Calculated properties

1. tantalum tungsten molybdenum selenide Ta₂WMoSe₈ (space group P3m1), +1.5% uniaxial deformation along [112̄0]: PBE+D3(BJ) density of states within about 0.4 eV of the Fermi level 0.352 states/eV per atom, energy relative to the unstrained cell 2.056 meV/atom, uniaxial stress, positive in tension 2.232 GPa